First-principles data

Q: What does hybrid DFT (HSE06) give for C substituting for N (next to 1 B) in La2YNi2B2N3 [I4/mmm] (1 in 15)?
A: The density of states within about 0.4 eV of the Fermi level is 0.264 states/eV per atom.

Task: estimate the PBEsol+SOC result for cubic YbIn [Pm-3m].
Answer: density of states within about 0.4 eV of the Fermi level 0.455 states/eV per atom